DFT results

Within PET-OMAD-S (machine-learned potential), MoScN₃ in Cmcm is found to have a G_VRH of 63.32 GPa, a Young's modulus E in the Hill approximation of 168.3 GPa, a VRH Poisson's ratio of 0.329, an isotropic aggregate V_P of 6.995 km/s, a transverse sound velocity v_t of the polycrystalline aggregate of 3.532 km/s and a Θ_D (elastic) of 515.4 K.
Within SevenNet-0 (machine-learned potential), SrCuGe2Si in I4mm is found to have a G_VRH of 16.21 GPa, a Young's modulus E in the Hill approximation of 44.94 GPa, a C11 of 77.63 GPa, a C12 of 62.42 GPa, a C13 of 54.36 GPa and a C33 of 94.95 GPa.
AlIn₅P₆ in P4̄m2 was studied in PET-OMat-S (machine-learned potential), where its G_VRH equals 33.47 GPa, its Young's modulus E in the Hill approximation equals 85.06 GPa, its C11 equals 113.3 GPa, its C12 equals 25.12 GPa, its C13 equals 47.20 GPa and its C33 equals 91.04 GPa.
Within PET-MAD-S 1.6 (machine-learned potential), Zn₂Cd₂Mg₂Te₅Se in C2 is found to have a G_VRH of 17.07 GPa, a Young's modulus E in the Hill approximation of 45.04 GPa, a maximum zone-centre vibrational frequency of the computational cell of 284.8 cm^-1, a mixing enthalpy with respect to Imm2 MgCdZnSe₃ and Imm2 MgCdZnTe₃ of 3.419 meV atom⁻¹, a VRH Poisson's ratio of 0.319 and an isotropic aggregate V_P of 3.592 km/s.